Calculated properties

Task: estimate the DFT (r2SCAN) result for Ba$_3$In$_2$O$_5$F$_2$ [I4/mmm, #139].
Answer: density 6.29 g/cm3, energy above the lowest-energy combination of other phases 10 meV per atom and atomisation energy per atom 5.01 eV per atom

Task: estimate the DFT (r2SCAN) result for La4CoSi5O18 [Pm].
Answer: density 4.23 g/cm3, energy above the lowest-energy combination of other phases 93 meV per atom and atomisation energy per atom 6.48 eV per atom